DFT results

HSE predicts that ZnMgSi$_{2}$As$_{4}$ in I$\bar{4}$, no. 82 has a valence-band N$_{v}$*K* at the HSE06 level of 0.9, a minimum effective mass of holes over all directions at the HSE06 level of 0.28 m₀, a maximum effective mass of holes over all directions with the HSE06 hybrid functional of 0.48 m₀, a minimum vertical separation between the two highest valence bands near the VBM (HSE06) of 0.09 eV, an assured N$_{v}$*K* for holes (HSE06) of 0.9 and an assured hole density-of-states effective mass (HSE06) of 0.36 m₀.